Computed values

Q: What does r2SCAN+rVV10 give for PtSnS3Te [P3m1] (+1.6% axial strain along [11-20] at fixed cross-section)?
A: The mean nearest-neighbour distance is 2.554 angstrom, the shortest Pt nearest-neighbour distance is 2.422 angstrom and the largest Pt–ligand distance in the first coordination shell is 2.439 angstrom.

Task: estimate the PET-MAD-S 1.6 (machine-learned potential) result for GaZnLa [P63mc].
Answer: average volume per atom 23 Å³/atom

Q: What does SCAN give for ordered Cs0.5Rb0.5NaCdO2 [C2] ((001) in-plane biaxial strain of +2.4%)?
A: The calculated E_gap is 1.7 eV.

Q: What does SevenNet-0 (machine-learned potential) give for ordered AuNbSe0.5S2.5 [Cm]?
A: The formation energy is -0.5 eV atom⁻¹.

Task: estimate the WC result for BaCa3O4 [Pm-3m] (on the lattice of SrCa3O4).
Answer: Hill-averaged Poisson ratio 0.291, polycrystalline longitudinal sound velocity 7.259 km/s, isotropic aggregate VS 3.938 km/s and θD from elastic constants 536.2 K

Q: What does HSE12s give for SnSmO [P4/nmm] (at the lattice parameters of LuSnO)?
A: The calculated E_gap is 0.0 eV.

Task: estimate the r2SCAN meta-GGA result for TaPtS4 [P2/m].
Answer: calculated E_gap 0.0 eV

Task: estimate the PET-OMat-S (machine-learned potential) result for Sn4Ni5Cu3Zr4 [P-43m] (remark: without LO-TO splitting).
Answer: highest optical phonon frequency at Γ 219 1/cm

Q: What does HSE06 hybrid DFT give for pyrite-type SiN2 ((001) in-plane biaxial strain of +2.4%)?
A: The average volume per atom is 7 Å³/atom.

Q: What does MACE-MPA-0 (machine-learned potential) give for PdCo4Pt2 [R3m]?
A: The average volume per atom is 13 Å³/atom.

Task: estimate the rev-vdW-DF2 result for Hg3S2Se [R3m] (remark: doubtful: it includes the strain energy of another functional's geometry).
Answer: formation energy -0.2 eV atom⁻¹

Q: What does DFT (PBEsol) give for ordered PdGe0.5Si0.5 [Pmma]?
A: The density of states within about 0.2 eV of the Fermi energy is 0.245 states/eV per atom.

Task: estimate the GLLB-SC result for BiInNa2I6 [R3] ((0001) in-plane biaxial strain of +0.5%).
Answer: hole effective mass (harmonic mean over directions) 0.517 m_0

Q: What does r2SCAN meta-GGA give for Ti2AlLiO6 [Pmm2]?
A: The formation energy is -2.9 eV atom⁻¹.

Task: estimate the DFT-LDA result for CuLaN3 [R-3m].
Answer: average volume per atom 11 Å³/atom

Task: estimate the DFT (PBEsol) result for Ga2Li2La3 [C2/m].
Answer: formation energy -0.3 eV atom⁻¹

Q: What does HSE06 hybrid DFT give for Ca8Te3SeH8 [C2/m]?
A: The calculated E_gap is 2.0 eV.

Task: estimate the r2SCAN meta-GGA result for RhSn [P213] (at 4.5 GPa).
Answer: density of states within about 0.2 eV of the Fermi energy 0.260 states/eV per atom

Q: What does HSE06 hybrid DFT give for Al3Cu2Ag [P-3m1] (remark: doubtful: it includes the strain energy of another functional's geometry)?
A: The formation energy is 0.0 eV atom⁻¹.

Task: estimate the DFT (PBEsol) result for Al3Rh3Co2 [P4/mmm].
Answer: magnetic moment per atom 0.4 μ_B/atom

Q: What does HSE06 hybrid DFT give for CrPd2Te4 [C2/m] (up-down-up-down spin configuration)?
A: The maximum local spin moment is 3.349 Bohr magnetons.

Task: estimate the OFR2 result for EuSe2 (europium diselenide) [I4/mmm].
Answer: spin polarization around the Fermi energy 90.30 % and maximum local spin moment 6.140 Bohr magnetons

Task: estimate the r2SCAN meta-GGA result for FeGa3 (iron trigallide) [P42/mnm] (-1.5% [100] uniaxial strain).
Answer: electron effective mass 0.92 m_0

Q: What does DFT-LDA give for FeBaO2H [P4/mmm] (120° magnetic spiral) (remark: doubtful)?
A: The energy referenced to the calculation started from parallel spins is -73.36 meV per Fe atom.